{"compound": "scandium silver chromium oxide ScAgCr2O8", "space_group": "I-4m2, tetragonal", "method": "HSE", "length of lattice vector a [angstrom]": 7.041, "c-axis length [angstrom]": 6.060, "mass per unit volume [g cm⁻³]": 4.254, "avg. NN distance r_NN [angstrom]": 1.744, "shortest center-to-vertex distance in the Cr coordination polyhedron [angstrom]": 1.635, "longest Cr bond length in the first coordination shell [angstrom]": 1.638}